We ran a dielectric-dependent hybrid + spin-orbit coupling on a β-Al0.25Ga1.75O3/β-Al1.5Ga0.5O3 heterostructure, coherently strained to (010)-oriented β-AlGaO3 (remark: this method failed a lab check: barrier for holes) and found that its hole barrier from the first layer into the second is 0.173 eV. We ran r2SCAN+rVV10 on Im-3m W(100) on Fm-3m TaC(100) and found that its work of separation is 6.51 J/m², its shortest distance across is 2.08 Å and its contact potential is 0.588 eV. When Ca on BP(001) is calculated with r2SCAN, the interface energy is -1.41 J/m². When a BaSnO3/AgNbO3 heterostructure, coherently strained to (001)-oriented PrScO3 is calculated with a dielectric-dependent hybrid + spin-orbit coupling (remark: this method failed a lab check: barrier for electrons), the electron barrier from the first layer into the second is -0.0630 eV. When a MoSi2(001)/MgAl2O4(110) stack is calculated with r2SCAN+rVV10 (remark: this method failed a lab check: work of separation), the work of separation is 1.51 J/m². When cubic AlLu (Pm-3m) is calculated with r2SCAN, the shear modulus is 42 GPa and the Young's modulus is 106 GPa. When Gd3Si5 on InGaP2(110) is calculated with r2SCAN with HSE06 band edges (remark: this method failed a lab check: a barrier's change between two contacts on one III–V crystal; this method failed a lab check: a barrier's change between two nitrides or other such compounds on Si or Ge; 4f levels left out), the electron barrier is 0.626 eV and the hole barrier is 1.11 eV. When the Bi2In4S9(001)/Bi2S3(100) heterojunction is calculated with r2SCAN+rVV10 with HSE06 band edges, the valence offset (film less substrate) is 0.0723 eV and the conduction offset (film less substrate) is 0.751 eV.